First-principles data

tantalum chloride TaCl<sub>3</sub> (C2/m) / vdW-DF3-opt2 / calculated direct band gap 0.29 eV
palladium selenide PdSe (P4<sub>2</sub>/mbc) / DFT-PBE / lattice constant a 11.766 angstrom / c-axis length 7.114 angstrom; vs expt.: a = 11.565, c = 6.998 Å
CeIn<sub>3</sub> intermetallic (Pm-3m) / revPBE+D3 (remark: in its own antiferromagnetic order) / magnetic moment 0.00 μ_B/atom
rock-salt SrTe (Fm-3m) / vdW-DF-cx / G<sub>iso</sub> 22.2 GPa / polycrystalline Young's modulus E 55.2 GPa / aggregate Poisson's ratio 0.241 / c<sub>11</sub> 88.5 GPa / c<sub>12</sub> 9.1 GPa / c<sub>13</sub> 9.1 GPa